At the HSE06 level, a F dopant on an O site (F_{O}) in cupric oxide (P4_2/mmc) (12.5% F substitution) shows a density of states within about 0.4 eV of the Fermi energy of 0.424 states/eV per atom.

At the PBEsol level, YMn8Fe4 (Immm) (remark: doubtful) shows a density of states within about 0.4 eV of the Fermi energy of 1.323 states/eV per atom, a DOS spin polarization near EF of 3.60 % and a highest spin magnetic moment among all atomic sites of 1.243 μB.

According to HSE03, a neutral vanadium vacancy (Vac_{V}) (site 2 of 3) in V3WMo4 (P4/mmm) (periodic cell with 32 atoms) has a density of states within about 0.4 eV of the Fermi energy of 0.635 states/eV per atom.

At the HSE06 level, a neutral Mo-on-Al antisite defect (Mo_{Al}) (next to 7 Al, 3 Cu and 2 Mo) in TaMoCuAl8 (Cm) (periodic cell with 33 atoms) shows a density of states within about 0.4 eV of the Fermi energy of 0.240 states/eV per atom.